{"formula": "product complex of the gas-phase ligand exchange Ti(N(CH3)2)4 + Al(CH3)2Cl → Ti(N(CH3)2)3Cl + Al(N(CH3)2)(CH3)2", "case": "singlet", "xc": "ωB97X-D3(BJ)", "d(Al–N) for the bond formed by the reaction [Å]": 1.93, "bond order (Mayer) of the Al–N bond formed on going from reactants to products": 0.59}
{"formula": "reactant complex of the gas-phase oxidative addition Rh(EtCp)(CO) + CH3CH2I → Rh(C2H5)(EtCp)I(CO)", "case": "singlet", "xc": "ωB97M-V//ωB97X-D3(BJ)", "remark": "not checked against measurements", "298 K enthalpy referenced to the isolated reactants [kJ mol⁻¹]": -114.4}
{"formula": "ordered Hf₀.₅Zr₀.₅O₂", "sg": "No. 7", "case": "tantalum–lanthanum defect pair (Ta_Hf–La_Hf), polar orthorhombic phase, Hf and Zr in alternate (001) planes, charge -1, spin 1/2, about C1 symmetry, nucleus: Ta with 7 O at 1.97 to 2.32 Å, part of the defect and with the most spin", "xc": "HSE06", "remark": "transition-metal guests' couplings missed their lab check; much of the isotropic part may be the PAW potential's error; the PAW potential made test molecules' isotropic parts too large; the orbital term is left out, and may be large; the isotropic part lacks core polarization; in a test radical the isotropic part was over 25% off the all-electron value", "¹⁸¹Ta isotropic hyperfine constant a [MHz]": -436}
{"formula": "HfO₂", "sg": "No. 29", "case": "strontium–nitrogen defect pair (Sr_Hf–N_O), charge 0, spin 1/2, on the O site with 3 Hf at a mean 2.10 Å, about C1 symmetry, nucleus: O with 3 Hf at 2.06 to 2.15 Å, 2.65 Å from the atom with the most spin", "xc": "r2SCAN on HSE06 geometries", "remark": "the electron may be partly the host's own; in a test radical the isotropic part was over 25% off the all-electron value", "isotropic ¹⁷O hyperfine constant A_iso [MHz]": -14.3, "anisotropic ¹⁷O hyperfine coupling constant b (A∥ = a + 2b) [MHz]": -6.22}
{"formula": "hydrolysis of the Si–Br bond in Si(SiH₃)₃–Br (a cluster model of halogen-etched silicon) in aqueous solution", "case": "1 further explicit water, in pure water, associative path", "xc": "r2SCAN-D4/SMD//B3LYP-D4", "remark": "this method missed its lab check", "Gibbs energy change ΔG for forming the prereaction complex from the separated reactants at 25 °C [kJ mol⁻¹]": 25.1, "activation free energy from the separated reactants to the first transition state (Si–O bond formation) at 25 °C [kJ mol⁻¹]": 26.8, "relative Gibbs energy of the intermediate adduct (25 °C, separated reactants taken as zero) [kJ mol⁻¹]": 24.5, "ΔG(separated reactants → product complex) at 25 °C [kJ mol⁻¹]": 19.2}
{"formula": "O-site C with added H close to the a-HfO₂/a-InGaZnO₄ interface", "case": "1.0 Å into the amorphous InGaZnO4 from interface 2", "xc": "TASK", "remark": "one site in one model; one charge is only metastable; the glass itself may hold the carrier; the passivant doesn't stay bonded at the defect; includes a wider rearrangement of the stack; an unsure charge correction; the same calculation in HSE06 missed its lab check", "trap energy E_T − E_V for the +7/+6 transition, with respect to the a-InGaZnO₄ valence band [eV]": 2.56, "trap energy E_T − E_V for the +6/+5 transition, with respect to the a-InGaZnO₄ valence band [eV]": -0.15}
{"formula": "In3AlAs4", "sg": "P-43m", "case": "Te on As's site, an ordered alloy", "xc": "r2SCAN+rVV10 with HSE06 band edges + a hydrogenic model with r2SCAN's band mass", "remark": "spin-orbit coupling matters here, and is left out; this method missed its lab check", "charge-state transition level (+/0) referenced to the VBM [eV]": 1.03, "charge-state transition level (+/0) under the CBM [eV]": 0.00}
{"formula": "α-cristobalite SiO₂(101) with a single-silanol density of 4.9 nm⁻²", "case": "band of the Si-O stretch of OH bonded to Si (mixed with the motion of the slab's own bonds; the higher in wavenumber of 2 such; one mode per cell) at the reacting site after the step O-HfCl3* + iPrOH → O-HfCl2(OiPr)* + HCl (earlier: HfCl4 binds at O-H and loses Cl as HCl), 1.6 nm² cell", "xc": "PBEsol", "remark": "not checked against measurements; another conformer than in r2SCAN+rVV10; the product may have lower forms; rough, from few k-points", "total in-plane IR intensity per cell (both components added) [km/mol]": 110}